Simulation summary

optB88-vdW//rev-vdW-DF2 gives the reaction cyclo[CCCHCHCHCH]* → CCHCHCHCHC* on Mo/Si-terminated tetragonal MoSi2(110) (remark: not checked against measurements) a reaction energy (each species adsorbed separately) of -0.01 eV.
r2SCAN+rVV10 predicts that the etch step (*Ge)2(*GeF)GeF + Cl(g) → (*Ge)2GeClF + *GeF• (Cl• breaking the Ge-Ge dimer bond) on Ge(100)-(2×1), with one F on each dimer atom (1.28 nm² cell) (remark: not checked against measurements; without the halogen atom's spin-orbit coupling) has a reaction energy (from the separated reactants to the product) of -2.55 eV.
r2SCAN+rVV10//rev-vdW-DF2 predicts that the reaction H2O* → OH* + H* on Ru(0001) precovered with 1.9 (Cp) per nm² (1.59 nm² cell) (remark: not checked against measurements) has a reaction energy (each species adsorbed separately) of -0.62 eV.
optB88-vdW//rev-vdW-DF2 gives the reaction H2* → 2 H* on Mo(110) precovered with 1.8 CH2CHCHCH2 per nm² (1.12 nm² cell) (remark: not checked against measurements; the layer has a lower arrangement that the search missed) a reaction energy (each species adsorbed separately) of -1.11 eV.
rev-vdW-DF2 predicts that the reaction Rh(EtCp)(cod)* → Rh(cyclo[CCH2CH2CHCHCH2CH2CH])(EtCp)* + H* on Rh(100) (cod: 1,5-cyclooctadiene) (remark: this method puts whole depositions too far uphill; an adsorbed state has a lower form, perhaps behind a barrier; an adsorbate's ring lies on the surface, and has nearly left its metal) has a reaction energy (each species adsorbed separately) of -2.15 eV.
optB88-vdW//rev-vdW-DF2 predicts that the reaction Ir(cod)(Cp)* + O* → Ir(cyclo[CCHCHCHCH])(cod)* + OH* on Ir(100) (cod: 1,5-cyclooctadiene) (remark: this method puts whole depositions too far uphill; an adsorbate's ring lies on the surface, and has nearly left its metal) has a reaction energy (each species adsorbed separately) of -3.63 eV.
RPBE//rev-vdW-DF2 gives the reaction of adsorbed H$_2$O with adsorbed O to form 2 adsorbed OH on the Al/Ru-terminated (110) surface of RuAl (remark: not checked against measurements) a reaction energy (each species adsorbed separately) of -0.10 eV.
RPBE//rev-vdW-DF2 gives CH$_3$NC(CH$_3$)N(ads) → CH$_3$CNCH$_3$(ads) + N(ads) on NiSi(010) (Ni/Si termination, b < a < c) (remark: not checked against measurements) a reaction energy (each species adsorbed separately) of -0.34 eV.
optB88-vdW//rev-vdW-DF2 predicts that the reaction CHCHNH* → CHCHN* + H* on Al-terminated Ni2Al3(10-11) (remark: not checked against measurements) has a reaction energy (each species adsorbed separately) of 0.02 eV.
r2SCAN+rVV10//rev-vdW-DF2 predicts that the reaction ScI* + H* → Sc* + HI* on Sc/Si-terminated ScSi(010) (axes c < a < b) (remark: this method puts whole depositions too far uphill) has a reaction energy (each species adsorbed separately) of 3.17 eV.
HSE06-D3(BJ)//r2SCAN+rVV10 predicts that the reaction O-H* + AlCl3 → O-AlCl2* + HCl (first ligand exchange) on hydroxylated α-Al$_2$O$_3$(0001), with 5.1 terminal OH and 5.1 bridging OH per nm² (1.37 nm² surface cell) (remark: not checked against measurements) has a reaction energy (from the separated reactants to the separated products) of -1.50 eV.
RPBE//r2SCAN+rVV10 gives the reaction O-H* + O-Sb(OEt)2* → (O)2Sb(OEt)* + EtOH (later ligand exchange; following O-H* + Sb(OEt)3 → O-Sb(OEt)2* + EtOH; the grafted Sb is bonded to one O of the surface) on amorphous SiO$_2$ with 4.1×10¹⁴ OH/cm² (surface cell area 1.45 nm²) (remark: not checked against measurements; one patch of a glass that a learned potential made) a reaction energy (to the separated products) of -0.18 eV, a reaction energy (to the adsorbed products, before desorption) of 0.27 eV and a desorption energy of the gaseous product of -0.45 eV.
r2SCAN+rVV10//rev-vdW-DF2 gives the reaction Ta((CH3)3CN)(HN(CH3)2)(N(CH3)2)(NH2)* → Ta((CH3)3CN)(N(CH3)2)(NH2)* + HN(CH3)2* on N-terminated ε-TaN(10-11) (remark: this method puts whole depositions too far uphill) a reaction energy (each species adsorbed separately) of -1.28 eV.
r2SCAN+rVV10//rev-vdW-DF2 predicts that the reaction Ni(CH2CHCH2)2* → Ni(CH2CHCH2)(CH2CHCH)* + H* on Al-terminated NiAl(100) (remark: this method puts whole depositions too far uphill) has a reaction energy (each species adsorbed separately) of -0.78 eV.
RPBE//r2SCAN+rVV10 gives the etch step (*Si)(*SiH)Si(OH)2 + H2O2(g) → (*Si)Si(OH)3 + *SiH(OH) (H2O2 breaking the Si-Si chain bond; once the site has reacted with 1 H2O) on Si(110), with one H on each top Si atom (1.25 nm² cell) (remark: not checked against measurements) a reaction energy (from the separated reactants to the product) of -3.40 eV and a reaction energy (from the separated reactants to the product, at the best site found) of -3.58 eV.
r2SCAN+rVV10//rev-vdW-DF2 predicts that cyclo[C(CH$_3$)(NCH$_3$)N(CH$_3$)SiH]* + * → cyclo[C(CH$_3$)(NCH$_3$)N(CH$_3$)Si]* + H* over Co(0001) (remark: not checked against measurements) has a reaction energy (each species adsorbed separately) of -0.36 eV.
optB88-vdW//rev-vdW-DF2 gives cyclo[CH(O)CH$_2$CH$_2$CHCHCH$_2$CH$_2$CH]* + * → cyclo[C(O)CH$_2$CH$_2$CHCHCH$_2$CH$_2$CH]* + H* over Pt(111) (remark: not checked against measurements) a reaction energy (each species adsorbed separately) of -0.83 eV.
optB88-vdW//rev-vdW-DF2 predicts that the reaction SiBr2(CH3)2* → SiBr2CH3* + CH3* on W(110) (remark: not checked against measurements) has a reaction energy (each species adsorbed separately) of -1.44 eV.
optB88-vdW//rev-vdW-DF2 predicts that the CCOH* → CCO* + H* step on the (001) face of Al/Cu-terminated η2-CuAl, indexed with b < c < a (remark: not checked against measurements) has a reaction energy (each species adsorbed separately) of -0.79 eV.
HSE06-D3(BJ)//r2SCAN+rVV10 with a ωB97M-V cluster correction gives the etch step (*N)2(*NH)Si(OH) + HF(g) + NH3(g) → (*N)(*NH)SiF(OH) + *NH + NH3(g) (HF breaking the Si-N back bond (to *N), with NH3 as the proton's relay) on (0001)-oriented β-Si$_3$N$_4$ covered by OH and NH species at respective areal densities of 6.0 and 6.0 per nm² (1.50 nm² supercell) (remark: not checked against measurements; the surface is metastable, as it has a lower form) a reaction energy (from the separated reactants to the separated products) of -0.02 eV and a reaction energy (from the separated reactants to the adsorbed products, before desorption) of -0.33 eV.
r2SCAN+rVV10//rev-vdW-DF2 gives ligand release Al(CH₃CH(CH₂)CH₃)Cl₂* → AlCl₂* + CH₃CH(CH₂)CH₃* on the Al-terminated D023 ZrAl₃(110) slab (remark: this method puts whole depositions too far uphill) a reaction energy (each species adsorbed separately) of 0.37 eV.
r2SCAN+rVV10//rev-vdW-DF2 gives the reaction HfH(NH2)CpCl2* → HfHCpCl2* + NH2* on Hf/N-terminated HfN(100) (remark: this method puts whole depositions too far uphill) a reaction energy (each species adsorbed separately) of 0.16 eV.
r2SCAN+rVV10 predicts that the reaction Si-C + HCl → Si-Cl + H-C of one molecule with one Si-C bond in Si$_{46}$N$_{32}$C$_{26}$H$_{28}$ model of a-SiCN:H at 21 at% H (averaged over 2 representative bonds) (remark: this method missed its lab check on reaction energies; the glass is a bond-switching model; this glass's gap and easiest reactions may be those of defects; many such bonds gave no path) has a reaction energy (from the free gas and the empty glass, negative if favourable) of -0.55 eV.
rev-vdW-DF2 on r2SCAN+rVV10 geometries predicts that the reaction Nb-O + HF → Nb-F + H-O of one molecule with one Nb-O bond in amorphous-phase Nb$_2$O$_5$ (averaged over 3 representative bonds) (remark: the same calculation in r2SCAN+rVV10 missed its lab check on reaction energies; a learned potential made the glass; the search is unsure in glasses with a metal; many such bonds gave no path; at some sites the attacked bond doesn't fully break) has a reaction energy (from the free gas and the empty glass, negative if favourable) of -0.32 eV.